First-principles data

We ran a collision-limit estimate on ωB97M(2)//PBE0-D3(BJ) on the gas-phase reaction HfF3Cl → HfF2Cl + F (remark: not checked against measurements) and found that its log10 of an upper bound on the high-pressure rate constant in s⁻¹ (200 °C) is -55.2, its log10 of an upper bound on the high-pressure rate constant in s⁻¹ (300 °C) is -42.6 and its log10 of an upper bound on the high-pressure rate constant in s⁻¹ (400 °C) is -33.7.

When the gas-phase reaction HfH4 → HfH3 + H is calculated with a collision-limit estimate on r2SCAN-D4//PBE0-D3(BJ) (remark: not checked against measurements), the log10 of an upper bound on the high-pressure rate constant in s⁻¹ (200 °C) is -18.3, the log10 of an upper bound on the high-pressure rate constant in s⁻¹ (300 °C) is -12.1 and the log10 of an upper bound on the high-pressure rate constant in s⁻¹ (400 °C) is -7.7.

When the gas-phase reaction CoCp(CO)(PF3) → CoCp(CO) + PF3 is calculated with a collision-limit estimate on ωB97M(2)//PBE0-D3(BJ) (remark: not checked against measurements; far from the other functionals), the log10 of an upper bound on the high-pressure rate constant in s⁻¹ (200 °C) is -13.0, the log10 of an upper bound on the high-pressure rate constant in s⁻¹ (300 °C) is -7.3 and the log10 of an upper bound on the high-pressure rate constant in s⁻¹ (400 °C) is -3.3.

We ran a collision-limit estimate on PBE0-D3(BJ) on the gas-phase reaction AlHBr2 → AlHBr + Br (remark: not checked against measurements) and found that its log10 of an upper bound on the high-pressure rate constant in s⁻¹ (200 °C) is -28.4, its log10 of an upper bound on the high-pressure rate constant in s⁻¹ (300 °C) is -20.6 and its log10 of an upper bound on the high-pressure rate constant in s⁻¹ (400 °C) is -15.0.

We ran a collision-limit estimate on r2SCAN-D4//PBE0-D3(BJ) on the gas-phase reaction BMe2I → BMeI + Me (remark: not checked against measurements) and found that its log10 of an upper bound on the high-pressure rate constant in s⁻¹ (200 °C) is -25.6, its log10 of an upper bound on the high-pressure rate constant in s⁻¹ (300 °C) is -17.8 and its log10 of an upper bound on the high-pressure rate constant in s⁻¹ (400 °C) is -12.4.

We ran a collision-limit estimate on ωB97M-V//PBE0-D3(BJ) on the gas-phase reaction [InH2Br]2 → 2 InH2Br (remark: not checked against measurements) and found that its log10 of an upper bound on the high-pressure rate constant in s⁻¹ (200 °C) is 4.4, its log10 of an upper bound on the high-pressure rate constant in s⁻¹ (300 °C) is 6.7 and its log10 of an upper bound on the high-pressure rate constant in s⁻¹ (400 °C) is 8.3.

We ran a collision-limit estimate on r2SCAN-D4//PBE0-D3(BJ) on the gas-phase reaction WEt5 → WEt4 + Et (remark: not checked against measurements) and found that its log10 of an upper bound on the high-pressure rate constant in s⁻¹ (200 °C) is 5.4, its log10 of an upper bound on the high-pressure rate constant in s⁻¹ (300 °C) is 8.0 and its log10 of an upper bound on the high-pressure rate constant in s⁻¹ (400 °C) is 9.7.

When the gas-phase reaction Cu(NMe2) → Cu + NMe2 is calculated with a collision-limit estimate on r2SCAN-D4//PBE0-D3(BJ) (remark: not checked against measurements), the log10 of an upper bound on the high-pressure rate constant in s⁻¹ (200 °C) is -4.3, the log10 of an upper bound on the high-pressure rate constant in s⁻¹ (300 °C) is -0.7 and the log10 of an upper bound on the high-pressure rate constant in s⁻¹ (400 °C) is 1.8.

When the gas-phase reaction AlMe2(OtBu) → AlMe2 + OtBu is calculated with a collision-limit estimate on CCSD(T)//PBE0-D3(BJ) (remark: not checked against measurements), the log10 of an upper bound on the high-pressure rate constant in s⁻¹ (200 °C) is -36.2, the log10 of an upper bound on the high-pressure rate constant in s⁻¹ (300 °C) is -26.5 and the log10 of an upper bound on the high-pressure rate constant in s⁻¹ (400 °C) is -19.7.

When the gas-phase reaction Zr(OH)(OMe)3 → Zr(OMe)3 + OH is calculated with a collision-limit estimate on ωB97M(2)//PBE0-D3(BJ) (remark: not checked against measurements), the log10 of an upper bound on the high-pressure rate constant in s⁻¹ (200 °C) is -39.4, the log10 of an upper bound on the high-pressure rate constant in s⁻¹ (300 °C) is -29.4 and the log10 of an upper bound on the high-pressure rate constant in s⁻¹ (400 °C) is -22.4.

When the gas-phase reaction Nb(O)Et3 → Nb(O)Et2 + Et is calculated with a collision-limit estimate on r2SCAN-D4//PBE0-D3(BJ) (remark: not checked against measurements), the log10 of an upper bound on the high-pressure rate constant in s⁻¹ (200 °C) is -8.2, the log10 of an upper bound on the high-pressure rate constant in s⁻¹ (300 °C) is -3.5 and the log10 of an upper bound on the high-pressure rate constant in s⁻¹ (400 °C) is -0.2.

When the gas-phase reaction AsH2(OMe) → AsH2 + OMe is calculated with a collision-limit estimate on ωB97M-V//PBE0-D3(BJ) (remark: not checked against measurements), the log10 of an upper bound on the high-pressure rate constant in s⁻¹ (200 °C) is -11.5, the log10 of an upper bound on the high-pressure rate constant in s⁻¹ (300 °C) is -6.3 and the log10 of an upper bound on the high-pressure rate constant in s⁻¹ (400 °C) is -2.7.

When the gas-phase reaction TaCl4(OSiH3) → TaCl4 + OSiH3 is calculated with a collision-limit estimate on ωB97M(2)//PBE0-D3(BJ) (remark: not checked against measurements), the log10 of an upper bound on the high-pressure rate constant in s⁻¹ (200 °C) is -31.6, the log10 of an upper bound on the high-pressure rate constant in s⁻¹ (300 °C) is -22.8 and the log10 of an upper bound on the high-pressure rate constant in s⁻¹ (400 °C) is -16.6.

We ran a collision-limit estimate on ωB97M(2)//PBE0-D3(BJ) on the gas-phase reaction [CaMe2]2 → 2 CaMe2 (remark: not checked against measurements) and found that its log10 of an upper bound on the high-pressure rate constant in s⁻¹ (200 °C) is -4.8, its log10 of an upper bound on the high-pressure rate constant in s⁻¹ (300 °C) is -0.7 and its log10 of an upper bound on the high-pressure rate constant in s⁻¹ (400 °C) is 2.1.

When the gas-phase reaction InF2Cl → InFCl + F is calculated with a collision-limit estimate on CCSD(T)//PBE0-D3(BJ) (remark: not checked against measurements), the log10 of an upper bound on the high-pressure rate constant in s⁻¹ (200 °C) is -30.3, the log10 of an upper bound on the high-pressure rate constant in s⁻¹ (300 °C) is -22.0 and the log10 of an upper bound on the high-pressure rate constant in s⁻¹ (400 °C) is -16.2.

We ran a collision-limit estimate on r2SCAN-D4//PBE0-D3(BJ) on the gas-phase reaction In(NMe2)(OiPr)2 → In(OiPr)2 + NMe2 (remark: not checked against measurements) and found that its log10 of an upper bound on the high-pressure rate constant in s⁻¹ (200 °C) is -1.4, its log10 of an upper bound on the high-pressure rate constant in s⁻¹ (300 °C) is 2.2 and its log10 of an upper bound on the high-pressure rate constant in s⁻¹ (400 °C) is 4.7.

We ran a collision-limit estimate on r2SCAN-D4//PBE0-D3(BJ) on the gas-phase reaction InHCl2 → InCl2 + H (remark: not checked against measurements) and found that its log10 of an upper bound on the high-pressure rate constant in s⁻¹ (200 °C) is -13.4, its log10 of an upper bound on the high-pressure rate constant in s⁻¹ (300 °C) is -8.2 and its log10 of an upper bound on the high-pressure rate constant in s⁻¹ (400 °C) is -4.5.

We ran a collision-limit estimate on PBE0-D3(BJ) on the gas-phase reaction Sb(OSiMe3)3 → Sb(OSiMe3)2 + OSiMe3 (remark: not checked against measurements) and found that its log10 of an upper bound on the high-pressure rate constant in s⁻¹ (200 °C) is -21.8, its log10 of an upper bound on the high-pressure rate constant in s⁻¹ (300 °C) is -14.3 and its log10 of an upper bound on the high-pressure rate constant in s⁻¹ (400 °C) is -9.0.

When the gas-phase reaction La(NiPr2)3 → La(NiPr2)2 + NiPr2 is calculated with a collision-limit estimate on ωB97M-V//PBE0-D3(BJ) (remark: not checked against measurements), the log10 of an upper bound on the high-pressure rate constant in s⁻¹ (200 °C) is -20.0, the log10 of an upper bound on the high-pressure rate constant in s⁻¹ (300 °C) is -12.9 and the log10 of an upper bound on the high-pressure rate constant in s⁻¹ (400 °C) is -7.9.

We ran a collision-limit estimate on ωB97M(2)//PBE0-D3(BJ) on the gas-phase reaction Se(NHtBu)2 → Se(NHtBu) + NHtBu (remark: not checked against measurements) and found that its log10 of an upper bound on the high-pressure rate constant in s⁻¹ (200 °C) is -2.6, its log10 of an upper bound on the high-pressure rate constant in s⁻¹ (300 °C) is 1.5 and its log10 of an upper bound on the high-pressure rate constant in s⁻¹ (400 °C) is 4.4.

We ran a collision-limit estimate on r2SCAN-D4//PBE0-D3(BJ) on the gas-phase reaction Ga(iBu)Cl2 → GaCl2 + iBu (remark: not checked against measurements) and found that its log10 of an upper bound on the high-pressure rate constant in s⁻¹ (200 °C) is -10.8, its log10 of an upper bound on the high-pressure rate constant in s⁻¹ (300 °C) is -5.4 and its log10 of an upper bound on the high-pressure rate constant in s⁻¹ (400 °C) is -1.6.

When the gas-phase reaction Ir(acac)(CO)2 → Ir(CO)2 + acac (acac: acetylacetonato) is calculated with a collision-limit estimate on CCSD(T)//PBE0-D3(BJ) (remark: not checked against measurements; spin-orbit coupling is treated only roughly), the log10 of an upper bound on the high-pressure rate constant in s⁻¹ (200 °C) is -27.9, the log10 of an upper bound on the high-pressure rate constant in s⁻¹ (300 °C) is -19.4 and the log10 of an upper bound on the high-pressure rate constant in s⁻¹ (400 °C) is -13.5.

We ran a collision-limit estimate on ωB97M(2)//PBE0-D3(BJ) on the gas-phase reaction SnMe3(NiPr2) → SnMe3 + NiPr2 (remark: not checked against measurements) and found that its log10 of an upper bound on the high-pressure rate constant in s⁻¹ (200 °C) is -9.7, its log10 of an upper bound on the high-pressure rate constant in s⁻¹ (300 °C) is -4.6 and its log10 of an upper bound on the high-pressure rate constant in s⁻¹ (400 °C) is -1.0.

When the gas-phase reaction Zr(NCO)4 → Zr(NCO)3 + NCO is calculated with a collision-limit estimate on ωB97M-V//PBE0-D3(BJ) (remark: not checked against measurements), the log10 of an upper bound on the high-pressure rate constant in s⁻¹ (200 °C) is -35.1, the log10 of an upper bound on the high-pressure rate constant in s⁻¹ (300 °C) is -25.6 and the log10 of an upper bound on the high-pressure rate constant in s⁻¹ (400 °C) is -18.9.